DFT results

Compound & Case & Theory & Remark & Log10 of the net rate per site in s⁻¹, ignoring competing reactions (150 °C) & Log10 of the net rate per site in s⁻¹, ignoring competing reactions (250 °C) & Log10 of the net rate per site in s⁻¹, ignoring competing reactions (350 °C) \\
\hline
non-crystalline HfO₂ with 6.7 surface OH groups per square nanometer & reaction Hf(NMe2)4 → HfC8H24N4(H)* (in which the surface's O-H bond parts, with what it took from the surface in brackets; Hf(NMe2)4 = tetrakis(dimethylamido)hafnium) at a full inhibitor layer of imidazole (bound by imidazole + OH* → C3H3N2* + H2O; 3.3 per nm²), less one molecule per cell,, cell footprint 1.19 nm², gas pressure set to 10 Pa & transition-state theory on HSE06-D3(BJ)//r2SCAN+rVV10 & not checked against measurements; from a constrained structure, not a true saddle; one patch of a glass that a learned potential made; the product can fall back, so it assumes a further step that takes 1 s; with estimated vibrations & 1.8 & -1.5 & -4.6 \\